r²SCAN+rVV10 run on (011)-oriented VPaO5 surface (space group Pbcm, orthorhombic) finished: surface energy per unit area = 0.92 J/m^2
r²SCAN run on (10-10)-oriented Zr2CAs surface (space group P6_3/mmc, hexagonal) finished: surface energy per unit area = 1.41 J/m^2